Crystal  Space group  System  Functional  Remark  Result
monoclinic HfO2  P21/c  P on Hf's site, net spin 0 μB at charge +1 and 1 μB at charge 0, in a metastable form at charge +1  DD-r²SCAN  one charge is never the lowest (negative U); from an extrapolated curve; such values missed their lab check  relaxation energy (charge 0, from the geometry of charge +1) 3.83 eV
alpha-GaN  -  H at an interstitial site complexed with a Ge atom occupying a Ga lattice site, net spin 0 μB at charge +2 and 1 μB at charge +1, in a metastable form at charge +2  HISS  one charge is never the lowest (negative U); the pair isn't bound at some charges; such values missed their lab check  relaxation energy (charge +2, from the geometry of charge +1) 1.45 eV; Huang Rhys factor (charge +2, from the geometry of charge +1) 44; effective phonon energy (charge +2, along the +2/+1 configuration coordinate) 31 meV; effective phonon energy (charge +1, along the +2/+1 configuration coordinate) 31 meV; emission width at 0 K (hole capture at charge +1) 0.41 eV
Si-I  -  Sb-vacancy complex, net spin 0 μB at charge +1 and 1 μB at charge 0  DD-r²SCAN  the spin is unsure; such values missed their lab check  relaxation energy (charge +1, from the geometry of charge 0) 0.10 eV; Huang Rhys factor (charge +1, from the geometry of charge 0) 5.0; effective phonon energy (charge +1, along the +1/0 configuration coordinate) 19 meV; relaxation energy (charge 0, from the geometry of charge +1) 0.11 eV; Huang Rhys factor (charge 0, from the geometry of charge +1) 5.3; effective phonon energy (charge 0, along the +1/0 configuration coordinate) 21 meV
alpha-quartz SiO2  -  H at an interstitial site complexed with an As atom occupying a Si lattice site, net spin 1 μB at charge -1 and 0 μB at charge -2, in a metastable form at charge -2  DD-r²SCAN  it has rearranged away from the named sites; one charge is never the lowest (negative U); the pair isn't bound at some charges; such values missed their lab check  relaxation energy (charge -1, from the geometry of charge -2) 1.28 eV; Huang Rhys factor (charge -1, from the geometry of charge -2) 52; effective phonon energy (charge -1, along the -1/-2 configuration coordinate) 19 meV; relaxation energy (charge -2, from the geometry of charge -1) 1.39 eV; Huang Rhys factor (charge -2, from the geometry of charge -1) 52; effective phonon energy (charge -2, along the -1/-2 configuration coordinate) 21 meV
4H-SiC  -  silicon–carbon divacancy, on the hexagonal site of Si and the quasi-cubic site of C, net spin 1 μB at charge +1 and 2 μB at charge 0  DD-r²SCAN  the spin is unsure; may be a broken-symmetry spin state; such values missed their lab check  relaxation energy (charge +1, from the geometry of charge 0) 0.27 eV; Huang Rhys factor (charge +1, from the geometry of charge 0) 4.1; effective phonon energy (charge +1, along the +1/0 configuration coordinate) 55 meV; relaxation energy (charge 0, from the geometry of charge +1) 0.27 eV; Huang Rhys factor (charge 0, from the geometry of charge +1) 4.1; effective phonon energy (charge 0, along the +1/0 configuration coordinate) 54 meV
beta-Si3N4  -  P atom occupying a N lattice site, on the N site with 3 Si neighbours at a mean 1.73 Å, net spin 1 μB at charge +1 and 0 μB at charge 0, in a metastable form at charge 0  DFT-HSE06  one charge is never the lowest (negative U); such values missed their lab check  relaxation energy (charge +1, from the geometry of charge 0) 0.75 eV; Huang Rhys factor (charge +1, from the geometry of charge 0) 10; effective phonon energy (charge +1, along the +1/0 configuration coordinate) 63 meV; relaxation energy (charge 0, from the geometry of charge +1) 0.80 eV; Huang Rhys factor (charge 0, from the geometry of charge +1) 11; effective phonon energy (charge 0, along the +1/0 configuration coordinate) 66 meV